Simulation summary

PdHfH [Cmcm]
functional: r²SCAN
density: 12.49 g/cm³
energy above competing phases: 146 meV/atom
cohesive energy: 4.80 eV/atom
states at Fermi level: 0.43 per eV per atom

scheelite-type silver pertechnetate, (112) face
functional: r²SCAN
ionization potential: 7.27 eV